An As substitutional on Pt in L10 NiPt (P4/mmm) (substituted fraction x = 1/16) was studied in PBEsol, where its density of states within about 0.4 eV of the Fermi energy equals 1.502 states/eV per atom, its spin polarisation of the electronic states near the Fermi level equals -29.51 %, its total spin moment per cell equals 13.27 μB and its maximum local spin moment equals 0.643 μB. Within r2SCAN+rVV10, the neutral Te vacancy (site 3 of 4) in orthorhombic tungsten molybdenum vanadium telluride (WMo2VTe8) (Pmm2) (simulation box of 24 atoms) (remark: doubtful: the cell, or its vacuum, may be too small for this result) is found to have an average outward displacement of the defect's nearest neighbors of 0.499 Å and a maximum host-atom displacement Δr_max of 1.703 Å. tetragonal RhCoNiAl3 intermetallic (P4mm) was studied in MACE-MPA-0 (machine-learned potential), where its ΔHf equals -0.8 eV/atom. Within r2SCAN, monoclinic MgYAg6 intermetallic (C2/m) is found to have a density of states within about 0.4 eV of the Fermi energy of 0.369 states/eV per atom. tetragonal Sc3AlAs4S16 (I-4) was studied in PBEsol, where its Γ-point frequency of the computational cell's topmost phonon branch equals 455.9 cm^-1. The neutral Te vacancy (site 1 of 3) in trigonal ordered CdSe0.625Te0.375 (P3m1) (48-atom cell, μi = μi(pure element)) was studied in r2SCAN+SOC (remark: doubtful: it includes the strain energy of another functional's geometry), where its formation energy E_f equals 2.6 eV. Pt3Al (Pm-3m) was studied in r2SCAN, where its lattice constant a equals 3.889 Å. In experiments on it, a = 3.876 Å (Cu3Au type). Hg substituting for In in α′-Ag3In (Pm-3m) (1 in 8) was studied in r2SCAN (remark: doubtful), where its density of states within about 0.4 eV of the Fermi energy equals 0.301 states/eV per atom. A Pd substitutional on Rh in orthorhombic La5Rh2Au intermetallic (Fmmm) (substituted fraction x = 1/8) was studied in PBEsol, where its substitutional energy equals 0.1 eV. Within vdW-DF3-opt1, orthorhombic Cu2ZnSiS3Se (Ama2) (remark: doubtful: it includes the strain energy of another functional's geometry) is found to have a ΔHf of -0.6 eV/atom. The (010) facet of orthorhombic CsCNSe (Pnma) (slab thickness = 12.7 Å) was studied in HSE06, where its surface energy equals 0.1 J m⁻². triclinic ruthenium tantalum carbide (Ru2Ta2C3) (P-1) was studied in HSE06, where its volume per atom equals 12 Å³ per atom. An Y substitutional on Hf (site 2 of 3) in trigonal hafnium tantalum aluminum carbide (Hf3TaAl2C2) (P3m1) (substituted fraction x = 1/12) was studied in LDA (remark: doubtful: it includes the strain energy of another functional's geometry), where its substitutional energy equals 1.4 eV. Within r2SCAN, the neutral B vacancy in monoclinic barium strontium platinum boride (Ba2SrPt7B2) (C2/m) (36-atom cell, μi = μi(pure element)) is found to have a formation energy E_f of 1.3 eV. Within r2SCAN, the (100) facet of monoclinic barium silver antimonide (BaAg3Sb2) (C2/m) (slab thickness = 7.9 Å) is found to have a surface energy of 0.7 J m⁻². Within PBEsol+D3, the (11-20) facet of trigonal MgCd2S2Te (P3m1) (slab thickness = 4.2 Å) is found to have a conduction band minimum below the vacuum level of 3.2 eV. Within r2SCAN+D3(BJ)-ATM, a S substitutional on C (next to 2 Hf, 3 Ta and 1 V) in monoclinic hafnium tantalum vanadium carbide (HfTa4VC4) (P2/m) (substituted fraction x = 1/16) is found to have a substitutional energy of 1.2 eV. Within HSE03, a sheet of Zr2Se3Te (Cm) (1 layer) is found to have a calculated energy gap of 0.4 eV. The (010) facet of orthorhombic tantalum niobium molybdenum phosphide (TaNbMoP3) (Amm2) (slab thickness = 8.1 Å) was studied in HSE06, where its calculated energy gap equals 0.0 eV. Within r2SCAN+rVV10, monoclinic CoCu3Sn6 intermetallic (P2_1/c) (remark: doubtful: it includes the strain energy of another functional's geometry) is found to have a ΔHf of 0.1 eV/atom. A (001) surface slab of barium platinum phosphide (Ba4PtP) (film thickness ~10 Å, plane indexed on the ordered lattice) was studied in PBEsol, where its E_vac − EF equals 2.4 eV. A Si substitutional on P in orthorhombic BeGePAs (I2_12_12_1) (substituted fraction x = 1/16) was studied in r2SCAN+D3(BJ)-ATM (remark: doubtful), where its substitutional energy equals 1.8 eV. Within HSEsol, tetragonal ZrRuPdGa intermetallic (I-4m2) is found to have a calculated energy gap of 0.0 eV. Within N12, the (11-20) facet of hexagonal cobalt molybdenum phosphide (CoMoP2) (P6_3/mmc) (slab thickness = 8.2 Å) is found to have a density of states within about 0.2 eV of the Fermi energy of 0.756 states/eV per atom. Within r2SCAN, hexagonal Sc2ZrAl6 intermetallic (P6/mmm) is found to have a density of states within about 0.4 eV of the Fermi energy of 0.344 states/eV per atom. A neutral H interstitial in YCoSb2 (P4/nmm) (32-atom cell) was studied in HSE06, where its density of states within about 0.4 eV of the Fermi energy equals 0.301 states/eV per atom, its spin polarisation of the electronic states near the Fermi level equals -21.66 %, its total spin moment per cell equals 13.17 μB and its maximum local spin moment equals 1.774 μB. A neutral C vacancy in Hf4Ti2CN5 (P3m1) (48-atom cell, from the pure elements) was studied in r2SCAN, where its formation energy E_f equals 2.3 eV. Within PBEsol, orthorhombic Ni6Co5Al intermetallic (Immm) is found to have a mass per unit volume of 8.829 g/cm³, an average nearest-neighbor distance of 2.419 Å, a lattice constant a of 3.454 Å, a unit cell dimension b of 7.058 Å, a lattice parameter c of 10.40 Å and an average distance from Co to its 12 nearest neighbors of 2.458 Å. The (11-20) facet of trigonal CoPdNi4 intermetallic (P3m1) (slab thickness = 6.3 Å) was studied in AM05, where its density of states within about 0.2 eV of the Fermi energy equals 1.570 states/eV per atom, its spin polarisation of the electronic states near the Fermi level equals -74.26 % and its maximum local spin moment equals 1.928 μB. The neutral Na vacancy in orthorhombic NaH3O2 (Pbca) (simulation box of 48 atoms) was studied in LC-ωPBE, where its calculated largest energy gap near the Fermi level equals 5.270 eV, its calculated energy separation between the highest filled and lowest empty states equals 5.124 eV and its total spin moment per cell equals 1 μB. An Al substitutional on B in hexagonal Nb5BSi3 (P6_3/mcm) (substituted fraction x = 1/4) was studied in r2SCAN, where its lattice constant a equals 7.683 Å, its lattice parameter c equals 5.289 Å, its average distance from the dopant site to its 6 nearest neighbors equals 2.502 Å and its relative variation of the volume per atom equals 1.764 %. Within HISS+SOC, the (100) facet of orthorhombic CsHO (Pnma) (slab thickness = 8.8 Å) is found to have a conduction band minimum below the vacuum level of 0.6 eV.